We ran r2SCAN on Pd1 Si1 Sr1 [P21/c, #14] and found that its Sr 4d PDOS at E_F (states/eV/Sr atom) is 0.22, its Pd 4d PDOS at E_F (states/eV/Pd atom) is 0.13 and its Si 3p PDOS at E_F (states/eV/Si atom) is 0.32.